First-principles data

[DFT-HSE06] K2ThPuTe4 (space group P2/m): calculated band gap = 0.00 eV
[r²SCAN+rVV10] VPdRb2S4 (space group Fddd): calculated band gap = 0.00 eV
[DFT-HSE06] YPaPu2N4 (space group P2/m): calculated band gap = 0.00 eV
[DFT-r2SCAN] PuSc2Li3S6 (space group C2/m): calculated band gap = 0.93 eV
[DFT-HSE06] UKRbF6 (space group P-31c): calculated band gap = 3.64 eV
[DFT-HSE06] USr2RbSe5 (space group Immm): calculated band gap = 1.49 eV
[DFT-HSE06] MnAg2Tl2O6 (space group C2/m): calculated band gap = 1.22 eV
[DFT-HSE06] Cs2GeSe2S (space group C2/m): calculated band gap = 3.08 eV
[DFT-HSE06] Ag5F7 (space group P-1): calculated band gap = 0.78 eV
[DFT-HSE06] Rb3Ce2AcS6 (space group C2/m): calculated band gap = 3.17 eV
[DFT-HSE06] HfCu4Si2 (space group P42/mnm): calculated band gap = 0.00 eV
[DFT-HSE06] Ru3W (space group Pm-3m): calculated band gap = 0.00 eV